DFT results

p(2×2) asymmetric-dimer reconstruction of clean Si(100), I atom (bonded to Si of the surface; one of 2 alike) of reacted SiI4 (split into I2Si (on Si) and 2 × I (on Si)), θ = 0.85 nm⁻² by PBEsol ΔSCF on r2SCAN+rVV10 geometries (remark: not checked against measurements; other products may be lower) -> core-level I 3d5/2 binding-energy shift (relative to I bonded to Si in gaseous SiI4) -2.05 eV
Ru(0001)-(2×2) with 0.25 ML of O in hcp sites, I atom (bonded to Ti) of intact adsorbed TiI4, θ = 0.99 nm⁻² by RPBE ΔSCF on r2SCAN+rVV10 geometries (remark: not checked against measurements; partly dissociated, with a bond stretched by over 18%; at best metastable, as a reacted form is lower; a bond of the surface opens) -> core-level I 3d5/2 binding-energy shift (relative to I bonded to Ti in gaseous titanium tetraiodide, after adding the adsorbate-free surface's work function) -2.18 eV
amorphous SiO$_{2}$ surface with OH at an areal density of 4.1 nm⁻², I atom (in a molecule with no bond to the surface; bonded to C; accepting 2 H bonds from O) of intact adsorbed EtI, θ = 0.69 nm⁻² by r2SCAN ΔSCF on r2SCAN+rVV10 geometries (remark: not checked against measurements; one small patch, and a learned potential made the glass; the surface is metastable, as it has a lower form) -> core-level I 3d5/2 binding-energy shift (relative to I bonded to C in gaseous EtI) -0.20 eV, initial-state part of the I 3d5/2 shift (relative to I bonded to C in gaseous EtI) 0.70 eV, final-state (screening) part of the I 3d5/2 shift (relative to I bonded to C in gaseous EtI) -0.90 eV
amorphous Al2O3 with 7.2 OH per nm², I atom (bonded to Hf, and to Al of the surface) of intact adsorbed HfI4, coverage 0.90 per nm² by HSE06 ΔSCF on r2SCAN+rVV10 geometries (remark: not checked against measurements; one small patch, and a learned potential made the glass; the surface is metastable, as it has a lower form; a bond of the surface opens) -> core-level I 3d5/2 binding-energy shift (relative to I bonded to Hf in gaseous HfI4) -2.35 eV
pristine Cu(111), I atom (in H2ISi; bonded to Si, and to 3 Cu of the surface) of reacted SiH2I2 (split into H2ISi (on Cu) and I (on Cu)), θ = 1.14 nm⁻² by r2SCAN ΔSCF on r2SCAN+rVV10 geometries (remark: not checked against measurements; other products may be lower) -> core-level I 3d5/2 binding-energy shift (relative to I bonded to Si in gaseous SiH2I2, after adding the adsorbate-free surface's work function) -1.97 eV, initial-state part of the I 3d5/2 shift (relative to I bonded to Si in gaseous SiH2I2, after adding the adsorbate-free surface's work function) 1.09 eV, final-state (screening) part of the I 3d5/2 shift (relative to I bonded to Si in gaseous SiH2I2, after adding the adsorbate-free surface's work function) -3.06 eV
half-monolayer (2×1) phase of O in triply coordinated sites on Mo(110), I atom (bonded to Si, and to Mo of the surface) of intact adsorbed SiH2I2, θ = 0.89 nm⁻² by PBEsol ΔSCF on r2SCAN+rVV10 geometries (remark: not checked against measurements; at best metastable, as a reacted form is lower) -> core-level I 3d5/2 binding-energy shift (relative to I bonded to Si in gaseous SiH2I2, after adding the adsorbate-free surface's work function) -1.00 eV